DFT results

Compound	Method	Density [g/cm³]	Energy above competing phases [meV/atom]	Cohesive energy [eV/atom]	States at Fermi level [per eV per atom]
C15b AuBe5	PBE	7.03	-5	3.71	0.16